triclinic Pt1 S1 Se1 Te2 Ti1 [P1]; TM (remark: doubtful: it includes the strain energy of another functional's geometry); energy of formation -0.72 eV per atom
orthorhombic As1 P1 V1 W1 (0 1 0) [Pmn21], d_slab = 11.4 Å; r2SCAN+D3(BJ)-ATM; surface energy 2.39 J/m²